Calculated properties

When Pt on Ge's site in diamond-cubic Ge (Fd-3m) (at the measured lattice, charge +1, spin 1/2, about C3v symmetry, nucleus: Ge with 4 Ge at 2.44 to 2.46 Å, 4.05 Å from the atom with the most spin, mean of 3 alike) is calculated with HSE06 hybrid DFT (remark: sensitive to the k-mesh; rough, as it's sensitive to the k-mesh; the isotropic part lacks core polarization), the ⁷³Ge isotropic HF parameter a is -19.8 MHz and the ⁷³Ge axial hyperfine parameter b (defined by A∥ = a + 2b) is -1.98 MHz.
When Au on Ge's site in rutile GeO2 (P42/mnm) (charge 0, spin 1/2, about C2h symmetry, nucleus: Ge with 6 O at 1.86 to 1.91 Å, 3.47 Å from the atom with the most spin, mean of 4 alike) is calculated with PBEsol on HSE06 geometries (remark: the isotropic part lacks core polarization), the ⁷³Ge isotropic HF parameter a is -5.60 MHz and the ⁷³Ge axial hyperfine parameter b (defined by A∥ = a + 2b) is -0.18 MHz.